Computed values

According to r2SCAN meta-GGA, BiOF [#57] has an enthalpy of formation of -1.9 eV atom⁻¹.
When Mo3C2 (phase not stated) is measured, the formation enthalpy is -64 kJ/mol. At the r2SCAN meta-GGA level, Mo3C2 [P-3m1] shows an enthalpy of formation of 0.0 eV atom⁻¹.
According to r2SCAN meta-GGA, ScSnO2 [R-3m] has an enthalpy of formation of -2.6 eV atom⁻¹.
According to r2SCAN meta-GGA, KBaNb2O6 [Fm-3m] has an enthalpy of formation of -3.0 eV atom⁻¹.
According to r2SCAN meta-GGA, RbRaAs [#216] has an enthalpy of formation of -0.8 eV atom⁻¹.
According to r2SCAN meta-GGA, ScSiO₃ [#14] has an enthalpy of formation of -3.2 eV atom⁻¹.
According to r2SCAN+rVV10, Pb₃ZrO₅ [#2] (spin-unpolarized) has an enthalpy of formation of -2.1 eV atom⁻¹.
According to r2SCAN meta-GGA, Ti₂MnIn [#225] has an enthalpy of formation of -0.1 eV atom⁻¹.
At the r2SCAN+U+rVV10 level, CrSn₂O₆ [#31] shows an enthalpy of formation of -2.0 eV atom⁻¹.
At the r2SCAN meta-GGA level, AcN [Fm-3m] shows an enthalpy of formation of -1.3 eV atom⁻¹.
At the r2SCAN+rVV10 level, Cu₂PF [#2] shows an enthalpy of formation of -0.8 eV atom⁻¹.
At the r2SCAN+rVV10 level, CaSn₃Ta₂O₁₂ [#13] shows an enthalpy of formation of -2.6 eV atom⁻¹.
At the r2SCAN+rVV10 level, Cu₂MgGeSe₄ [#82] shows an enthalpy of formation of -0.6 eV atom⁻¹.
According to r2SCAN+rVV10, Ge₂TeS₆ [#4] has an enthalpy of formation of -0.2 eV atom⁻¹.
According to r2SCAN+U, Cu₅V₂O₁₀ [#164] has an enthalpy of formation of -1.4 eV atom⁻¹.
According to r2SCAN meta-GGA, BaPrZnSbO₆ [#146] has an enthalpy of formation of -2.5 eV atom⁻¹.